DFT results

According to r2SCAN, an NbOI2-type monolayer of TiOCl2 (relaxed from a polar start) (remark: the same calculation in r2SCAN+rVV10 missed its lab check; another form is lower than the polar one) has a ferroelectric displacement of the metal cations along the M–O chain axis of 0.202 Å.